1. WFeB (Pnma, no. 62), (013) slab: r²SCAN surface energy γ 3.40 J/m^2
2. Cu3BeTe4 (I-42m), (103) surface: r2SCAN+rVV10 surface energy γ 0.56 J/m^2
3. CsRbKAuPb₃Sn (Pc, no. 7), (10-1) slab, same orientation, cut at a different position: r²SCAN (remark: may be polar) surface energy γ 0.22 J/m^2
4. Mn₃Al (I4/mmm, no. 139), (100) slab: r²SCAN surface energy γ 1.88 J/m^2
5. Li6Nb4Mn5H30 (C2/m), (30-1) surface: r²SCAN surface energy γ 0.54 J/m^2
6. Nb₂WO₅I₆ (C2, no. 5), (201) slab: r2SCAN+D4 surface energy γ 0.21 J/m^2
7. Fe₄Rh₃Pd (P4/mmm, no. 123), (110) slab: r²SCAN surface energy γ 1.92 J/m^2
8. ZnGe₂(NH₃)₂(CH₃)₂SeS₃ (P1, no. 1), (101) slab: r²SCAN (remark: may be polar) surface energy γ 0.19 J/m^2